crystal & space group & case & functional & remark & result & measured \\
\hline
Li6As2O6SeS & R3 & - & PBEsol & - & calculated minimum direct energy gap 2.184 eV & - \\
wolframite-type gallium tantalate & - & uniaxially strained by +1% along [100] & HSE06+BSE & doubtful: the k-points may have missed a band edge, or a crossing of bands & binding energy E_bind of the lowest momentum-direct exciton 0.560 eV & - \\
Nb2N & P42/mnm & - & SG4 & - & average volume per atom 13 Å³ per atom & - \\
NaLuPo2 & R-3m & +0.8% uniaxial strain along [11-20] & r2SCAN & - & lowest zone-center optical phonon frequency (negative if imaginary) 68.99 cm^-1; direction-averaged optical dielectric constant 7.712; orientationally averaged refractive index in the long-wavelength limit 2.777 & - \\
HfNb2Mo3 & Cmmm, No. 65 & - & PBEsol & - & electrical resistivity at 300 K 12 uOhm cm & - \\
TaRh2 & P63/mmc, No. 194 & - & HISS+SOC & - & density of states N(E) averaged over approximately EF ± 0.2 eV 0.541 states/eV per atom & - \\
WAlSe4 & Cmmm, No. 65 & - & r²SCAN+SOC & - & average volume per atom 22 Å³ per atom & - \\
TiIr & Cmcm, No. 63 & - & vdW-DF-C09 & - & calculated electronic band gap 0.0 eV & TiIr (phase not stated): band gap = 0 eV (a metal, no gap) \\
Ca3SSe2 & P-3m1, No. 164 & - & mTASK & - & me* 0.42 m_e & - \\
Nb3VP4 & P3m1, No. 156 & - & HISS & - & average volume per atom 15 Å³ per atom & - \\
MoSi2-type Ti2Pd & - & uniaxially strained by -1.5% along [100] & r²SCAN+SOC & - & density of states N(E) averaged over approximately EF ± 0.2 eV 0.602 states/eV per atom; Fermi-surface average of vF 4.320 10⁵ m/s; strain energy Es 1.880 meV/atom; stress along the uniaxial loading direction (positive for tension) -2.348 GPa & - \\
Mg2Hg2S3Se & R3m, No. 160 & under biaxial strain of -3% in the (11-20) plane & HISS & - & calculated electronic band gap 1.4 eV & - \\
KAsF6 & R-3 & -1.5% uniaxial strain along [0001] & r2SCAN & - & static k value 5 & - \\
Ba3ZnN2O & P4/mmm, No. 123 & - & LDA & - & average volume per atom 21 Å³ per atom & - \\
scheelite-type BaWO4 & I41/a & at 6 GPa & HSE06 & - & calculated electronic band gap 6.3 eV & - \\
Sc2InAlN4 & R3m, No. 160 & - & GW (G₀W₀@r²SCAN) & - & calculated electronic band gap 2.1 eV & - \\